Simulation summary

With MACE-MPA-0 (machine-learned potential), we obtain for tetragonal Ru₂LaAsSi (space group I4mm, no. 107) a compression modulus of 130 GPa. With DFT (PBEsol), we obtain for orthorhombic Ir₄CoFeMo₂ (space group Pmmm, no. 47) (1 + 1 superlattice) a compression modulus of 342 GPa. With r2SCAN+D3(BJ), we obtain for rhombohedral NbSeS (space group R3m, no. 160) (2 + 2 superlattice) a compression modulus of 50 GPa. Calculations on monoclinic MoReB₂ (space group P2/c, no. 13) (2 + 2 superlattice) with MACE-MPA-0 (machine-learned potential) yield a compression modulus of 404 GPa. With DFT (PBEsol), we obtain for tetragonal NiCoMo₂ (space group I4/mmm, no. 139) a compression modulus of 269 GPa. Calculations on rhombohedral Sn₂Mo₃V₃ (space group R3̄, no. 148) (2 + 2 superlattice) with DFT (PBEsol) yield a compression modulus of 209 GPa. Calculations on monoclinic Pb₃SeSI₂ (space group Cm, no. 8) (1 + 1 superlattice) with PET-MAD-S 1.6 (machine-learned potential) yield a compression modulus of 17 GPa. With DFT (PBEsol), we obtain for trigonal NbTaLi₂O₄ (space group P3̄m1, no. 164) (2 + 2 superlattice) a compression modulus of 169 GPa. Calculations on MnFeCoGa (space group Pmm2) (2 + 2 superlattice) with PET-OMat-S (machine-learned potential) yield a compression modulus of 145 GPa. With PET-OMat-S (machine-learned potential), we obtain for tetragonal Co₂WMoTi₂Nb₂ (space group P4mm, no. 99) (1 + 1 superlattice) a compression modulus of 181 GPa. With MACE-MPA-0 (machine-learned potential), we obtain for tetragonal Si₂SnGe (space group P4̄m2, no. 115) (2 + 2 superlattice) a compression modulus of 69 GPa. Calculations on orthorhombic LaTeO (space group Cmce, no. 64) with SevenNet-l3i5 (machine-learned potential) yield a compression modulus of 69 GPa. Calculations on cubic Nb₆TeS (space group F4₁32, no. 210) (2 + 2 superlattice) with PET-OMAD-S (machine-learned potential) yield a compression modulus of 167 GPa. With PET-OMat-S (machine-learned potential), we obtain for Zn4TeSSe2 (space group I-4) (1 + 1 superlattice) a compression modulus of 54 GPa. With MACE-MPA-0 (machine-learned potential), we obtain for tetragonal RhTa₆Sb (space group P4̄m2, no. 115) (2 + 2 superlattice) a compression modulus of 254 GPa. Calculations on Sc2VPO8 (space group P2/c) (2 + 2 superlattice) with CHGNet 0.3.0 (machine-learned potential) yield a compression modulus of 151 GPa. Calculations on PdCd2Cu2Au2 (space group Pm) (2 + 2 superlattice) with PET-MAD-S 1.6 (machine-learned potential) yield a compression modulus of 102 GPa. With DFT (PBEsol), we obtain for rhombohedral GaInAu₂Hf₂ (space group R3m, no. 160) (2 + 2 superlattice) a compression modulus of 132 GPa. With SevenNet-l3i5 (machine-learned potential), we obtain for Pd5Sn (space group Cmmm) a compression modulus of 146 GPa. With MACE-MPA-0 (machine-learned potential), we obtain for cubic scandium aluminate (space group Pm3̄m, no. 221) a compression modulus of 216 GPa. Measurements on ScAlO3 (orthorhombic perovskite, Pnma) find a bulk modulus of 218 GPa (298 K). With DFT (r2SCAN), we obtain for HfZrB4 (space group P6/mmm) (1 + 1 superlattice) a compression modulus of 250 GPa. Calculations on Fe3Pd4Ni (space group I4/mmm) with EAM (force field) yield a compression modulus of 172 GPa. Calculations on cubic SnInNb₆ (space group Pm3̄, no. 200) (1 + 1 superlattice) with SevenNet-l3i5 (machine-learned potential) yield a compression modulus of 161 GPa. Calculations on trigonal K₆OS₂ (space group P3̄m1, no. 164) with MACE-MPA-0 (machine-learned potential) yield a compression modulus of 22 GPa. Calculations on Zr2Ta2Pt4SiGe3 (space group Pm) (1 + 1 superlattice) with PET-OMAD-S (machine-learned potential) yield a compression modulus of 190 GPa. Calculations on tetragonal Lu₂La₂Si₂O (space group I4/mmm, no. 139) with SevenNet-l3i5 (machine-learned potential) yield a compression modulus of 93 GPa. With DFT (r2SCAN), we obtain for B1 indium monoselenide a compression modulus of 57 GPa. Experimentally, it has a bulk modulus of 51.2 GPa (rock-salt, high-pressure phase, extrapolated to zero pressure, powder XRD). With MACE-MPA-0 (machine-learned potential), we obtain for monoclinic Y₂La₂PTeSe₂ (space group Pm, no. 6) (1 + 1 superlattice) a compression modulus of 66 GPa. With SevenNet-l3i5 (machine-learned potential), we obtain for tetragonal GaInPt₂Si₂ (space group P4̄m2, no. 115) (1 + 1 superlattice) a compression modulus of 99 GPa. Calculations on BaSrO2 (space group P-6m2) (1 + 1 superlattice) with DFT (LDA) yield a compression modulus of 92 GPa. With MACE-MPA-0 (machine-learned potential), we obtain for Y2AuZn (space group Pmma) a compression modulus of 68 GPa. Calculations on CsRbAgCuTe2 (space group P3m1) (1 + 1 superlattice) with PET-MAD-S 1.6 (machine-learned potential) yield a compression modulus of 27 GPa.